Calculated properties

At the r2SCAN on HSE06 geometries level, N on O's site next to N on O's site in alpha-Al2O3 in R-3c (charge +2, spin 1, about C1 symmetry, nucleus: Al with 5 O at 1.85 to 1.97 Å and 1 N at 2.01 Å, 2.79 Å from the atom with the most spin) (remark: the isotropic part lacks core polarization) shows a ²⁷Al isotropic hyperfine coupling constant of 27.6 MHz and an axial part b of the aluminum-27 hyperfine interaction (A∥ = A<sub>iso</sub> + 2b) of 4.02 MHz.
At the r2SCAN on HSE06 geometries level, the P<sub>Al</sub> defect in wurtzite aluminium nitride (charge +1, spin 1/2, about Cs symmetry, nucleus: Al with 4 N at 1.88 to 1.90 Å, 5.18 Å from the atom with the most spin, mean of 2 alike) (remark: this charge is never the stable one; the isotropic part lacks core polarization) shows a ²⁷Al isotropic hyperfine coupling constant of 13.4 MHz and an axial part b of the aluminum-27 hyperfine interaction (A∥ = A<sub>iso</sub> + 2b) of 0.58 MHz.